## MgZnO2 [Pmc21], interstitial Au, an ordered alloy
r2SCAN with HSE06 band edges results
remark: a lower state may be missing; a further charge may be stable
highest thermodynamically stable charge state: 2 e
minimum stable charge state: 0.00 e